1. Ag1 Cs3 Te1 [P6_3/m, No. 176], uniaxial strain ε = -1.5% along [0001]: HSE E_strained − E_unstrained 0.873 meV atom⁻¹, σ (uniaxial, tension positive) -0.374 GPa
2. Ge6 O8 Si1 [F-43m, No. 216], in the Sn6SiO8 lattice: GGA-PBEsol computed E_g^dir 2.785 eV
3. S2 V1 [R-3m, No. 166], -0.8% (0001) biaxial strain: LDA (VWN) computed E_gap 0.00 eV
4. Mg2WO5 [Cmcm]: SevenNet-0 (machine-learned potential) volume 12.6 Å³ per atom
5. CdCN2 [R-3m], +3.6% shear strain between [11-20] and [1-100]: AK13 average electronic part of the relative permittivity 3.888, orientationally averaged refractive index in the long-wavelength limit 1.972
6. Cd1 Cs1 Mg2 O4 Rb1 [Cm, No. 8]: HSE computed E_g^dir 3.080 eV
7. Ca1 Ge4 Ir4 Sr1 [Cmmm, No. 65]: LDA electronic DOS in a window of about ±0.4 eV centered on the Fermi energy 0.298 states/eV per atom, formation energy referenced to the I4/mmm phases of SrIr2Ge2 and CaIr2Ge2 2.956 meV atom⁻¹
8. Sc2InAl2N5 [C2/m]: PET-OMAD-S (machine-learned potential) volume 10.3 Å³ per atom
9. O2 Pb1 [I4/m, No. 87]: DSH computed E_gap 2.28 eV [measured: O2 Pb1 (β, P42/mnm): optical gap = 1.7 eV]
10. LaMgPtGe2 [I-4m2]: GGA-PBEsol basal-plane ρλ 22.42 10⁻¹⁶ Ω m², c-axis resistivity–mean free path product 26.27 10⁻¹⁶ Ω m², Hill-averaged Poisson ratio 0.261, polycrystalline longitudinal elastic wave velocity v_l 4.575 km/s, polycrystalline shear wave velocity 2.600 km/s, Debye characteristic temperature from elastic data 319.3 K
11. Sb4SeTe5 [C2/m]: LDA volume 30.5 Å³ per atom
12. Os1 P4 Si4 [P1, No. 1], uniaxial strain ε = -3% along [010]: GGA-PBEsol E_strained − E_unstrained 10.10 meV atom⁻¹, σ (uniaxial, tension positive) -6.405 GPa
13. B3 V1 [R-3m, No. 166]: PBEsol+DMFT largest screened d-shell local moment in the paramagnetic phase 0.076 μB, highest instantaneous on-site magnetic moment of the d electrons 1.742 μB, m*/m_band 1.100
14. Bi3 In4 Sb1 [P-43m, No. 215]: HSE frequency of the lowest Γ-point optical mode (negative values denote imaginary frequencies) 27.77 1/cm
15. Cu1 Li2 Rb1 S2 [I4/mmm, No. 139]: r²SCAN (remark: without LO-TO splitting) top zone-centre optical mode 432 1/cm
16. Pb1 Rh2 Sn3 [Fmm2, No. 42]: LDA computed E_gap 0.00 eV